r2SCAN on HSE06 geometries gives Y on Al's site next to a vacancy of Al in wurtzite AlN (space group P63mc) (charge 0, spin 3/2, about Cs symmetry, nucleus: Al with 4 N at 1.87 to 1.88 Å, 1.88 Å from the atom with the most spin, mean of 2 alike) (remark: the sign means little, as η is near 1) a ²⁷Al quadrupolar coupling constant of 2.60 MHz.
DD-PBE0 on HSE06 geometries gives a complex of interstitial H and an Al vacancy in theta-alumina (charge +1, spin 3/2, on the Al site with 4 O at a mean 1.77 Å, about Cs symmetry, nucleus: Al with 4 O at 1.75 to 1.80 Å, 3.38 Å from the atom with the most spin, mean of 2 alike) a ²⁷Al quadrupolar coupling constant of -8.67 MHz and a spin-up minus spin-down electron count in the atom's Voronoi cell of -0.004 electrons.